2H-WSe2 (P63/mmc) containing 2.0×10²¹ cm⁻³ substitutional As_Se defects (6.25% of Se sites), bulk layered crystal, periodic array of neutral dopants, at the undoped r2SCAN+rVV10 lattice, no spin-orbit coupling / HSE06 on r2SCAN+rVV10 geometries (remark: not checked against measurements; unreliable, as the coarse k-mesh may polarize the carriers falsely) / minority-spin VBM minus majority-spin VBM: 0.183 eV / conduction band edge spin splitting (minority minus majority): 0.016 eV
R3m-phase InGaZnO4 doped on the In site at Re/(Re + In) = 11.1 at.% (1.4×10²¹ Re atoms/cm³), crystal with Ga and Zn in separate layers, periodic array of neutral dopants, at the undoped r2SCAN lattice, no spin-orbit coupling / HSE06 on r2SCAN geometries (remark: not checked against measurements; unreliable, as the coarse k-mesh may polarize the carriers falsely) / minority-spin VBM minus majority-spin VBM: 0.009 eV / conduction band edge spin splitting (minority minus majority): 0.008 eV